[AM05] NaAlSe2 [C2/c], I substituting for Se, 1 in 16 (remark: doubtful: the moment doesn't fit the electron count, so bands are partly filled on this k-mesh): net μ_spin per cell = 0.890 μB, maximum spin magnetic moment on a single atom = 0.398 μB
[MACE-MPA-0 (machine-learned potential)] 2H-TaS2 [P63/mmc], I substituting for S, 1 in 16 (remark: doubtful: it includes the strain energy of another functional's geometry): substitution energy = 0.84 eV